amorphous InGaZnO4 cooled from the melt at 3 K/ps, Ga atom (bonded to 4 O; 2.79 Å from the defect) at an O vacancy holding two H (charge 0; as two H on metals; the missing O was bonded to 3 In and 1 Zn; nearest metals Zn at 1.9 Å, In at 2.2 Å, In at 2.2 Å, In at 2.3 Å and Ga at 3.1 Å) | LAK on r2SCAN geometries (remark: such values missed their lab check; a learned potential made the glass) | ⁷¹Ga NMR quadrupolar coupling parameter C_Q: 14.9 MHz